LDA gives Sn₃CuO₄ (P4mm) a density of states within about 0.2 eV of the Fermi level of 0.214 states/eV per atom.